DFT results

GGA-PBEsol run on t-HfO₂, under 12 GPa pressure finished: ΔV/V_0 = -5.033 %
PBE+D3(BJ) run on SSe₂V₂ (space group #164), under 0.5 GPa pressure finished: ΔV/V_0 = -3.178 %
GGA-PBE run on Zr2TiO6 (space group P-3m1), at 12 GPa finished: ΔV/V_0 = -4.524 %
GGA-PBE run on GeSi5 (space group P3m1), at 1 GPa finished: ΔV/V_0 = -1.151 %
GGA-PBEsol run on PbAl2ZrO6 (space group P4/mmm), at 4 GPa finished: ΔV/V_0 = -1.829 %
GGA-PBEsol run on argutite (GeO₂), under 12 GPa pressure finished: ΔV/V_0 = -4.590 %
GGA-PBEsol run on SSeZn₂ (space group #156), under 0.5 GPa pressure finished: ΔV/V_0 = -0.672 %
rev-vdW-DF2 run on Al₂CuS₅Sn (space group #156), under 8 GPa pressure finished: ΔV/V_0 = -10.18 %
GGA-PBE run on C₅Ta₃W₂ (space group #139), under 4 GPa pressure finished: ΔV/V_0 = -1.148 %
GGA-PBE run on Al₂LaLuO₆ (space group #121), under 3 GPa pressure finished: ΔV/V_0 = -1.518 %
GGA-PBEsol run on InN₄Sc₃ (space group #166), under 5 GPa pressure finished: ΔV/V_0 = -2.288 %
r²SCAN run on tetragonal F₂Mg, under 10 GPa pressure finished: ΔV/V_0 = -7.402 %
LDA run on O₆ReSe (space group #191), under 3 GPa pressure finished: ΔV/V_0 = -2.281 %
GGA-PBE run on Ba₂LaO₆Ta (space group #148), under 16 GPa pressure finished: ΔV/V_0 = -10.06 %
rev-vdW-DF2 run on C₆GeSi₃ (space group #160), under 0.5 GPa pressure finished: ΔV/V_0 = -0.480 %
GGA-PBEsol run on CrCuFeIn (space group #99), under 2 GPa pressure (remark: not the ground state) finished: ΔV/V_0 = -1.639 %
GGA-PBE run on TiWN2 (space group R-3m), at 1.5 GPa finished: ΔV/V_0 = -0.460 %
rVV10 run on C₅Si₄Ta₂ (space group #166), under 1.5 GPa pressure finished: ΔV/V_0 = -0.890 %
PBE+D3(BJ) run on VMoSe3S (space group P3m1), at 1 GPa finished: ΔV/V_0 = -1.993 %
rev-vdW-DF2 run on C₃Pb₄Si (space group #156), under 4 GPa pressure finished: ΔV/V_0 = -7.036 %
r²SCAN run on Co₆TaV (space group #187), under 12 GPa pressure finished: ΔV/V_0 = -3.982 %
PBE+D3(BJ) run on HfS₆SnTa (space group #156), under 2 GPa pressure finished: ΔV/V_0 = -4.565 %
rev-vdW-DF2 run on WTiS3Se (space group P3m1), at 4.5 GPa finished: ΔV/V_0 = -7.429 %
GGA-PBE run on Ba3SrNb2O9 (space group P63/mmc), at 4 GPa finished: ΔV/V_0 = -4.360 %
GGA-PBEsol run on CoGeIr (space group #194), under 12 GPa pressure finished: ΔV/V_0 = -4.058 %
r²SCAN run on Cu₅Mo₂Ti₃ (space group #156), under 10 GPa pressure finished: ΔV/V_0 = -5.728 %
GGA-PBE run on GeHfO₈Ti₂ (space group #89), under 20 GPa pressure finished: ΔV/V_0 = -7.943 %
GGA-PBE run on AgInMo2O8 (space group I-4), at 5 GPa finished: ΔV/V_0 = -4.917 %
GGA-PBEsol run on stannite CoCu₂S₄Si, under 10 GPa pressure finished: ΔV/V_0 = -8.364 %
GGA-PBEsol run on AlHfN₂YZr₃ (space group #156), under 10 GPa pressure finished: ΔV/V_0 = -6.997 %
GGA-PBE run on stannite-type CuInSe₄Zn₂, under 1 GPa pressure finished: ΔV/V_0 = -1.733 %
GGA-PBEsol run on CdB2HfO6 (space group R-3), at 1.5 GPa finished: ΔV/V_0 = -1.073 %